Task: estimate the LC-ωPBE-D3(BJ)/SMD//B3LYP-D4 result for the aqueous cleavage of the Si-H bond of SiH2(CH3)-H (a cluster model of hydrogen-rich SiC or SiCO) by HF (3 further explicit waters, etchant at 1 mol/L, direct path with no adduct) (remark: this method missed its lab check; the change with temperature is unreliable).
Answer: log10 of the pseudo-first-order Eyring rate constant per bond in s⁻¹ at 80 °C and 1 mol/L etchant -2.9

Task: estimate the ωB97M-V/C-PCM//B3LYP-D4 result for H₃PO₄-mediated aqueous cleavage of the Si-O bond, deposited-SiO₂ cluster model Si(OH)₃-OCH₃ (3 further explicit waters, etchant at 1 mol/L, associative path) (remark: this method missed its lab check; the change with temperature is unreliable).
Answer: log10 of the pseudo-first-order Eyring rate constant per bond in s⁻¹ at 80 °C and 1 mol/L etchant 1.7 and log10 of the pseudo-first-order Eyring rate constant per bond in s⁻¹ at 160 °C and 1 mol/L etchant 1.7

Task: estimate the LC-ωPBE-D3(BJ)/SMD//B3LYP-D4 result for acid hydrolysis of the Si-C bond of SiF₃-CH₂F by H₃O⁺ in water (cluster model of an as-deposited or plasma-treated low-k film) (3 further explicit waters, etchant at 1 mol/L, associative path) (remark: this method missed its lab check; the change with temperature is unreliable; probably too high, as the hydronium must stay beside the bond).
Answer: log10 of the pseudo-first-order Eyring rate constant per bond in s⁻¹ at 80 °C and 1 mol/L etchant -14.0 and log10 of the pseudo-first-order Eyring rate constant per bond in s⁻¹ at 160 °C and 1 mol/L etchant -11.0

Task: estimate the LC-ωPBE-D3(BJ)/SMD//B3LYP-D4 result for GaCl₂(H₂O)–NHGa(OH)₂(H₂O) + H₃O⁺(aq) (Ga–N acid hydrolysis, GaN cluster model) (3 further explicit waters, etchant at 1 mol/L, hydrolysis) (remark: this method missed its lab check; the change with temperature is unreliable; the metal has fewer neighbors than in many solids, so may react far more easily than its film; the metal may hold too few waters; ωB97M-V's barriers on metals are below measured ones; forms with a further bridge, which can be much lower, were left out).
Answer: log10 of the pseudo-first-order Eyring rate constant per bond in s⁻¹ at 80 °C and 1 mol/L etchant 0.4 and log10 of the pseudo-first-order Eyring rate constant per bond in s⁻¹ at 160 °C and 1 mol/L etchant 0.6

Q: What does r2SCAN-D4/SMD//B3LYP-D4 give for the aqueous oxidation of the Ge-Ge bond of GeH(GeH3)2-GeH3 (a cluster model of germanium) by ClO⁻ (3 further explicit waters, etchant at 1 mol/L, one-step oxidation) (remark: this method missed its lab check; the change with temperature is unreliable; only the oxidant's O transfer was searched, and its Cl transfer may be much faster; ωB97M-V's barriers for Ge and SiGe are far above those from measured etch rates)?
A: The log10 of the pseudo-first-order Eyring rate constant per bond in s⁻¹ at 80 °C and 1 mol/L etchant is -1.6.

Q: What does ωB97M-V/C-PCM//B3LYP-D4 give for the aqueous cleavage of the Si-As bond of SiH2(OH)-AsH2 (a cluster model of arsenic-doped silicon) by HF with H3O⁺ (3 further explicit waters, etchant at 1 mol/L, its parts already together, associative path) (remark: this method missed its lab check; the change with temperature is unreliable)?
A: The log10 of the per-bond transition state theory rate in s⁻¹ at 80 °C with 1 M preformed etchant complex is 2.4.

Q: What does LC-ωPBE-D3(BJ)/SMD//B3LYP-D4 give for the aqueous cleavage of the Si-H bond of SiH2(CH3)-H (a cluster model of hydrogen-rich SiC or SiCO) by F⁻ (3 further explicit waters, etchant at 1 mol/L, associative path) (remark: this method missed its lab check; the change with temperature is unreliable)?
A: The log10 of the pseudo-first-order Eyring rate constant per bond in s⁻¹ at 80 °C and 1 mol/L etchant is -5.3.

Q: What does PBE0-D3(BJ)/SMD//B3LYP-D4 give for the oxidation of the Si–Si bond in the silicon cluster model SiH(SiH₃)₂-SiH₃ by HO₂⁻ in aqueous solution (2 further explicit waters, etchant at 1 mol/L, multistep oxidation) (remark: this method missed its lab check; the change with temperature is unreliable)?
A: The log10 of the pseudo-first-order Eyring rate constant per bond in s⁻¹ at 80 °C and 1 mol/L etchant is 4.0.

Q: What does r2SCAN-D4/SMD//B3LYP-D4 give for the aqueous cleavage of the Si-N bond of SiF3-NHSi(NH2)3 (a cluster model of silicon nitride) by acid hydrolysis with H3O⁺ (3 further explicit waters, etchant at 1 mol/L, associative path) (remark: this method missed its lab check; the change with temperature is unreliable; ωB97M-V's Si-N barriers are far below those from measured etch rates)?
A: The log10 of the pseudo-first-order Eyring rate constant per bond in s⁻¹ at 80 °C and 1 mol/L etchant is 9.5 and the log10 of the pseudo-first-order Eyring rate constant per bond in s⁻¹ at 160 °C and 1 mol/L etchant is 10.0.

Task: estimate the PBE0-D3(BJ)/SMD//B3LYP-D4 result for the aqueous cleavage of the Si-N bond of SiCl(OH)2-NHSiH3 (a cluster model of nitride with leftover Cl) by F⁻ with NH4⁺ (3 further explicit waters, etchant at 1 mol/L, its parts already together, associative path) (remark: this method missed its lab check; the change with temperature is unreliable; ωB97M-V's Si-N barriers are far below those from measured etch rates).
Answer: log10 of the per-bond transition state theory rate in s⁻¹ at 80 °C with 1 M preformed etchant complex 4.1

Task: estimate the r2SCAN-D4/SMD//B3LYP-D4 result for the breaking of the Si-O bond in a cluster model of SiO₂, SiF₃-OSi(OH)₃, on reaction with OH⁻ in the aqueous phase (2 further explicit waters, etchant at 1 mol/L, associative path) (remark: this method missed its lab check; the change with temperature is unreliable).
Answer: log10 of the pseudo-first-order Eyring rate constant per bond in s⁻¹ at 80 °C and 1 mol/L etchant 3.0

Task: estimate the r2SCAN-D4/SMD//B3LYP-D4 result for the aqueous cleavage of the Si-Si bond of SiF-Si at a corner of a ten-atom cage cut from silicon and capped with H, as on a (111) face (a cluster model of silicon) by F⁻ with NH4⁺ (3 further explicit waters, etchant at 1 mol/L, its parts already together, associative path) (remark: this method missed its lab check; the change with temperature is unreliable; B3LYP-D4 and ωB97M-V disagree, so the saddle may be misplaced).
Answer: log10 of the per-bond transition state theory rate in s⁻¹ at 80 °C with 1 M preformed etchant complex -1.1

Q: What does LC-ωPBE-D3(BJ)/SMD//B3LYP-D4 give for the aqueous oxidation of the Ge-Si bond of Ge(OH)2-Si on an edge of a ten-atom cage cut from silicon and capped with H, as on a (100) face, with Si elsewhere (a cluster model of SiGe) by HO2⁻ (3 further explicit waters, etchant at 1 mol/L, multistep oxidation) (remark: this method missed its lab check; the change with temperature is unreliable; ωB97M-V's barriers for Ge and SiGe are far above those from measured etch rates)?
A: The log10 of the pseudo-first-order Eyring rate constant per bond in s⁻¹ at 80 °C and 1 mol/L etchant is 2.8.

Q: What does LC-ωPBE-D3(BJ)/SMD//B3LYP-D4 give for the wet-etch step in which HF and H₃O⁺ in water jointly break the Sc-O bond of the Sc₂O₃ cluster model ScCl₂(H₂O)-OSc(OH)₂(H₂O) (3 further explicit waters, etchant at 1 mol/L, its parts already together, a path on which the metal first binds the new group) (remark: this method missed its lab check; the change with temperature is unreliable; the metal has fewer neighbors than in many solids, so may react far more easily than its film; the metal may hold too few waters; ωB97M-V's barriers on metals are below measured ones; forms with a further bridge, which can be much lower, were left out)?
A: The log10 of the per-bond transition state theory rate in s⁻¹ at 80 °C with 1 M preformed etchant complex is 6.3.

Q: What does r2SCAN-D4/SMD//B3LYP-D4 give for the aqueous cleavage of the Si-H bond of SiH(CH3)2-H (a cluster model of hydrogen-rich SiC or SiCO) by HF (3 further explicit waters, etchant at 1 mol/L, direct path with no adduct) (remark: this method missed its lab check; the change with temperature is unreliable)?
A: The log10 of the pseudo-first-order Eyring rate constant per bond in s⁻¹ at 80 °C and 1 mol/L etchant is -2.7.

Q: What does PBE0-D3(BJ)/SMD//B3LYP-D4 give for hydrolytic cleavage of the tungsten–oxygen bond of the WO₃ model compound WO₂(OH)-OWO₂OH by H2O in an aqueous medium (6 further explicit waters, in pure water, hydrolysis) (remark: this method missed its lab check; the change with temperature is unreliable; the metal has fewer neighbors than in many solids, so may react far more easily than its film; the metal may hold too few waters; ωB97M-V's barriers on metals are below measured ones; forms with a further bridge, which can be much lower, were left out)?
A: The log10(k_Eyring/s⁻¹) per bond at 80 °C in pure water is 6.0 and the log10(k_Eyring/s⁻¹) per bond at 160 °C in pure water is 7.1.

Q: What does r2SCAN-D4/SMD//B3LYP-D4 give for the ZrF₃-NHZr(OH)₃ + H₂O₂ reaction (aq, Zr–N cleavage, O–O retained, cluster model of oxidized Zr nitride surface) (3 further explicit waters, etchant at 1 mol/L, a path on which the metal first binds the new group) (remark: this method missed its lab check; the change with temperature is unreliable; the metal has fewer neighbors than in many solids, so may react far more easily than its film; the metal may hold too few waters; ωB97M-V's barriers on metals are below measured ones; forms with a further bridge, which can be much lower, were left out)?
A: The log10 of the pseudo-first-order Eyring rate constant per bond in s⁻¹ at 80 °C and 1 mol/L etchant is 4.2.

Q: What does r2SCAN-D4/SMD//B3LYP-D4 give for oxidation of the Si-H bond of SiH₂(SiH₃)-H by H₂O₂ in F⁻-containing aqueous solution, SiH₂(SiH₃)-H modelling Si (3 further explicit waters, etchant at 1 mol/L, its parts already together, multistep oxidation) (remark: this method missed its lab check; the change with temperature is unreliable)?
A: The log10 of the per-bond transition state theory rate in s⁻¹ at 80 °C with 1 M preformed etchant complex is -0.2.

Q: What does ωB97M-V/C-PCM//B3LYP-D4 give for acid hydrolysis of the Si-O bond of Si(CH₂OH)(OH)₂-OSiH₃ by H₃O⁺ in water (cluster model of a low-k film or silane monolayer) (3 further explicit waters, etchant at 1 mol/L, associative path) (remark: this method missed its lab check; the change with temperature is unreliable; probably too high, as the hydronium must stay beside the bond)?
A: The log10 of the pseudo-first-order Eyring rate constant per bond in s⁻¹ at 80 °C and 1 mol/L etchant is 0.1 and the log10 of the pseudo-first-order Eyring rate constant per bond in s⁻¹ at 160 °C and 1 mol/L etchant is 0.5.

Task: estimate the r2SCAN-D4/SMD//B3LYP-D4 result for the aqueous cleavage of the Ti-N bond of Ti(OOH)(OH)2-NHTi(OH)3 (a cluster model of titanium nitride in peroxide) by HF with H3O⁺ (3 further explicit waters, etchant at 1 mol/L, its parts already together, a path on which the metal first binds the new group) (remark: this method missed its lab check; the change with temperature is unreliable; the metal has fewer neighbors than in many solids, so may react far more easily than its film; the metal may hold too few waters; ωB97M-V's barriers on metals are below measured ones; forms with a further bridge, which can be much lower, were left out).
Answer: log10 of the per-bond transition state theory rate in s⁻¹ at 80 °C with 1 M preformed etchant complex 8.2

Task: estimate the r2SCAN-D4/SMD//B3LYP-D4 result for the aqueous hydrolysis of the silicon model compound Si(SiH₃)F₂-SiH₃ at the Si-Si bond (1 further explicit water, in pure water, direct path with no adduct) (remark: this method missed its lab check; the change with temperature is unreliable).
Answer: log10(k_Eyring/s⁻¹) per bond at 80 °C in pure water -3.4 and log10(k_Eyring/s⁻¹) per bond at 160 °C in pure water -1.7

Q: What does PBE0-D3(BJ)/SMD//B3LYP-D4 give for the breaking of the W-O bond in a cluster model of WO₃, WO₂(OH)-OWO₂OH, on reaction with HF in the aqueous phase (no further explicit waters, etchant at 1 mol/L, a path on which the metal first binds the new group) (remark: this method missed its lab check; the change with temperature is unreliable; the metal has fewer neighbors than in many solids, so may react far more easily than its film; the metal may hold too few waters; ωB97M-V's barriers on metals are below measured ones; forms with a further bridge, which can be much lower, were left out)?
A: The log10 of the pseudo-first-order Eyring rate constant per bond in s⁻¹ at 80 °C and 1 mol/L etchant is 6.3.

Q: What does PBE0-D3(BJ)/SMD//B3LYP-D4 give for the aqueous cleavage of the Si-H bond of SiH(SiH3)2-H (a cluster model of silicon) by HF (4 further explicit waters, etchant at 1 mol/L, associative path) (remark: this method missed its lab check; the change with temperature is unreliable)?
A: The log10 of the pseudo-first-order Eyring rate constant per bond in s⁻¹ at 80 °C and 1 mol/L etchant is -0.8.

Q: What does LC-ωPBE-D3(BJ)/SMD//B3LYP-D4 give for the breaking of the Mo-O bond in a cluster model of MoO₃, MoO₂(OH)-OMoO₂OH, on reaction with HF₂⁻ in the aqueous phase (3 further explicit waters, etchant at 1 mol/L, a path on which the metal first binds the new group) (remark: this method missed its lab check; the change with temperature is unreliable; a lower path may exist; the metal has fewer neighbors than in many solids, so may react far more easily than its film; the metal may hold too few waters; ωB97M-V's barriers on metals are below measured ones; forms with a further bridge, which can be much lower, were left out)?
A: The log10 of the pseudo-first-order Eyring rate constant per bond in s⁻¹ at 80 °C and 1 mol/L etchant is 9.1.

Q: What does ωB97M-V/C-PCM//B3LYP-D4 give for oxidation of the Ge-Ge bond of cluster-model germanium, GeH(GeH₃)₂-GeH₃, by H₂O₂ with added HF in water (3 further explicit waters, etchant at 1 mol/L, its parts already together, one-step oxidation) (remark: this method missed its lab check; the change with temperature is unreliable; B3LYP-D4 and ωB97M-V disagree, so the saddle may be misplaced; probably too high, as this functional overestimates saddles with a long O-O bond; ωB97M-V's barriers for Ge and SiGe are far above those from measured etch rates)?
A: The log10 of the per-bond transition state theory rate in s⁻¹ at 80 °C with 1 M preformed etchant complex is -12.8.

Q: What does ωB97M-V/C-PCM//B3LYP-D4 give for Ge-O bond breaking by F⁻(aq) in GeO₂ modeled as a Ge(OH)₃-OGe(OH)₃ cluster (4 further explicit waters, etchant at 1 mol/L, associative path) (remark: this method missed its lab check; the change with temperature is unreliable)?
A: The log10 of the pseudo-first-order Eyring rate constant per bond in s⁻¹ at 80 °C and 1 mol/L etchant is 2.1.

Q: What does LC-ωPBE-D3(BJ)/SMD//B3LYP-D4 give for the breaking of the Ti-O bond in a cluster model of TiO₂, Ti(OH)₃-OTi(OH)₃, on reaction with HF in the aqueous phase (3 further explicit waters, etchant at 1 mol/L, a path on which the metal first binds the new group) (remark: this method missed its lab check; the change with temperature is unreliable; the metal has fewer neighbors than in many solids, so may react far more easily than its film; the metal may hold too few waters; ωB97M-V's barriers on metals are below measured ones; forms with a further bridge, which can be much lower, were left out)?
A: The log10 of the pseudo-first-order Eyring rate constant per bond in s⁻¹ at 80 °C and 1 mol/L etchant is 7.3.

Task: estimate the r2SCAN-D4/SMD//B3LYP-D4 result for the aqueous oxidation of the Si-H bond of SiH-H on an edge of a ten-atom cage cut from silicon and capped with H, as on a (100) face (a cluster model of silicon) by peracetic acid with HF (3 further explicit waters, etchant at 1 mol/L, its parts already together, one-step oxidation) (remark: this method missed its lab check; the change with temperature is unreliable; another saddle is lower in this method).
Answer: log10 of the per-bond transition state theory rate in s⁻¹ at 80 °C with 1 M preformed etchant complex -0.7

Q: What does ωB97M-V/C-PCM//B3LYP-D4 give for aqueous HF₂⁻ attack on the Si-H bond of Si(SiH₃)(OH)₂-H, a cluster model of silicon, in the presence of NH₄⁺ (3 further explicit waters, etchant at 1 mol/L, its parts already together, associative path) (remark: this method missed its lab check; the change with temperature is unreliable)?
A: The log10 of the per-bond transition state theory rate in s⁻¹ at 80 °C with 1 M preformed etchant complex is 1.3.

Task: estimate the r2SCAN-D4/SMD//B3LYP-D4 result for aqueous Si-Br bond hydrolysis in the halogen-etched Si model cluster Si(SiH₃)₃-Br (no further explicit waters, etchant at 1 mol/L, direct path with no adduct) (remark: this method missed its lab check; the change with temperature is unreliable; rough, as its top isn't a saddle).
Answer: log10(k_Eyring/s⁻¹) per bond at 80 °C in pure water -4.2 and log10(k_Eyring/s⁻¹) per bond at 160 °C in pure water -1.8

Q: What does PBE0-D3(BJ)/SMD//B3LYP-D4 give for the aqueous cleavage of the Si-C bond of SiF3-CH=CH2 (a cluster model of a low-k film, as made or after a plasma) by HF (3 further explicit waters, etchant at 1 mol/L, associative path) (remark: this method missed its lab check; the change with temperature is unreliable)?
A: The log10 of the pseudo-first-order Eyring rate constant per bond in s⁻¹ at 80 °C and 1 mol/L etchant is -3.8.

Task: estimate the LC-ωPBE-D3(BJ)/SMD//B3LYP-D4 result for the aqueous cleavage of the Si-As bond of SiH2(OH)-AsH2 (a cluster model of arsenic-doped silicon) by HF2⁻ with NH4⁺ (3 further explicit waters, etchant at 1 mol/L, its parts already together, associative path) (remark: this method missed its lab check; the change with temperature is unreliable).
Answer: log10 of the per-bond transition state theory rate in s⁻¹ at 80 °C with 1 M preformed etchant complex 3.9